* InN5Sc2Y2 (C2): DFT (PBEsol) (remark: doubtful) electron effective mass 0.33 m₀
* Br4Cs2Mn (I4/mmm): r2SCAN+rVV10 (remark: not the ground state) electron effective mass 1.15 m₀
* Bi2S2Se (R3m): rev-vdW-DF2 (remark: doubtful) electron effective mass 0.18 m₀
* KP2Pb2Rb (P3m1), using the RbKPb2As2 cell parameters: r2SCAN meta-GGA electron effective mass 0.50 m₀
* Br2Cl2I2Rb2Te (C2/m), -4.5% uniaxial deformation along [010]: MN12-SX (remark: doubtful) electron effective mass 0.49 m₀
* O5SeSn (C2/c), at 6 gigapascals: DFT (PBEsol) electron effective mass 0.44 m₀
* Cd2Pb4S3Se3 (P1): WC (remark: doubtful) electron effective mass 0.22 m₀
* CrO8RbS2 (P-3): DFT (PBEsol) (remark: doubtful) electron effective mass 6.37 m₀